{"formula": "bimolecular gas-phase exchange RhF₆ + SiCl₄ → RhClF₅ + SiCl₃F", "xc": "PW6B95-D3(BJ)//ωB97X-D3(BJ)", "remark": "not checked against measurements", "transition-state enthalpy at 298 K (relative to the separated reactants, quartet path, step 1 of 2) [kJ/mol]": -52.6}
{"formula": "gas-phase ligand-exchange reaction Ir(acac)(1,5-cod) + BCl₃ → Ir(1,5-cod)Cl + BCl₂OC(CH₃)(CHC(CH₃)(O))", "case": "acac: acetylacetonate, cod: 1,5-cyclooctadiene", "xc": "r²SCAN-D4//ωB97X-D3(BJ)", "remark": "not checked against measurements", "transition-state enthalpy at 298 K (relative to the separated reactants, singlet path, step 1 of 2) [kJ/mol]": 2.8}
{"formula": "the gas-phase insertion HfF4 + SiF2 → Hf(SiF3)F3", "xc": "PW6B95-D3(BJ)//ωB97X-D3(BJ)", "remark": "the same calculation in ωB97M-V missed its lab check on activation energies; a lower saddle may exist; part of the path wasn't followed, so the barrier may be higher; a far lower saddle may exist", "transition-state enthalpy at 298 K (relative to the separated reactants, singlet path, step 2 of 2) [kJ/mol]": -6.5}
{"formula": "bimolecular gas-phase exchange Mo(CH₃)Cl₄ + Al(CH₃)₃ → Mo(CH₃)₂Cl₃ + Al(CH₃)₂Cl", "xc": "PBE0-D3(BJ)//ωB97X-D3(BJ)", "remark": "not checked against measurements", "transition-state enthalpy at 298 K (relative to the separated reactants, doublet path, step 2 of 2) [kJ/mol]": -70.6}
{"formula": "gas-phase reaction RuCp2 + Si(OH)(OSiH3)3 → RuCp(OH) + Si(OSiH3)3(cyclo[CHCHCHCHCH])", "case": "second reactant: a molecular model of a lone silanol; surface modeled: silica", "xc": "PW6B95-D3(BJ)//ωB97X-D3(BJ)", "remark": "not checked against measurements; another of the model's groups binds in the highest saddle, which may lie too low", "transition-state enthalpy at 298 K (relative to the separated reactants, singlet path, step 2 of 2) [kJ/mol]": 268.9}
{"formula": "bimolecular gas-phase exchange Rh(CH₂CHCH₂)(CO)₂ + SiCl(CH₃)₃ → RhCl(CO)₂ + Si(CH₂CHCH₂)(CH₃)₃", "xc": "ωB97M-V//ωB97X-D3(BJ)", "remark": "not checked against measurements", "transition-state enthalpy at 298 K (relative to the separated reactants, singlet path, step 2 of 2) [kJ/mol]": 112.5}
{"formula": "gas-phase reaction Ru(cyclo[CHCHCHCHN])(EtCp) + Si(NH2)4 → Ru(cyclo[CHCHCHCHN])(NH2) + Si(NH2)3(cyclo[C(CH2CH3)CHCHCHCH])", "case": "second reactant: a molecular model of an amino group; surface modeled: silicon nitride", "xc": "PW6B95-D3(BJ)//ωB97X-D3(BJ)", "remark": "not checked against measurements", "transition-state enthalpy at 298 K (relative to the separated reactants, singlet path, step 1 of 2) [kJ/mol]": 270.4}